Be2Sn2AsP3 (C2)
functional: r2SCAN+rVV10
r2SCAN phonon thermal conductivity in the a direction at 300 K from Boltzmann transport theory: 27.24 W/(m·K)
κL along b at 300 K (r2SCAN, phonon BTE): 27.66 W/(m·K)
lattice contribution to the c-axis thermal conductivity at 300 K from Boltzmann transport theory at the r2SCAN level: 29.29 W/(m·K)
Λ at κ_cum/κL = 0.5 (r2SCAN phonon BTE, 300 K): 416.5 nm
isotope-pure κph at T = 300 K, averaged over directions (BTE, r2SCAN): 31.19 W/(m·K)
proportion of heat-carrying phonon scattering due to four-phonon interactions in an r2SCAN BTE calculation at 300 K: 6.0 %

BaMn2Sb2 (I4/mmm)
functional: r2SCAN
average volume per atom: 28.2 Å3/atom

tetragonal zircon BiVO4 (I41/amd)
functional: r2SCAN
average sound velocity vm: 2.67 km/s
maximum sound velocity over all directions: 6.78 km/s
slowest speed of sound in any crystal direction: 1.24 km/s
Zac (polycrystalline): 33.1 MRayl
minimum lattice thermal conductivity at 300 K (Cahill model): 0.86 W/(m·K)

Ca2Pd3Ge (R-3m)
functional: r2SCAN
bulk modulus B: 99 GPa

Ca2GaSi3 (Imm2)
functional: r2SCAN with the coupling to phonons
electronic heat capacity coefficient calculated with r2SCAN, after any correction for spin-orbit interaction: 6.82 mJ/(mol K²)

trigonal lithium hexafluorozirconate
functional: rev-vdW-DF2
formation energy per atom: -3.55 eV per atom

SrCu2GeS4 (P3221)
functional: Boltzmann equation in r2SCAN
relative coherence contribution to the lattice thermal conductivity at 300 K (BTE, r2SCAN): 12.31 %
highest-to-lowest directional ratio of lattice thermal conductivity κl at 300 K obtained by solving the BTE with r2SCAN force constants: 1.07
lowest directional κL at 300 K (r2SCAN): 1.66 W/(m·K)
mean relative phonon linewidth at 300 K (BTE, r2SCAN): 4.26 %
average κL at 300 K (BTE, r2SCAN): 1.73 W/(m·K)

Ba3Au8 (C2/m)
functional: r2SCAN
ρ_calc: 11.23 g cm⁻³
formation energy with respect to competing phases: 19 meV atom⁻¹
cohesive energy: 3.72 eV per atom
electronic DOS g(EF): 0.29 per eV per atom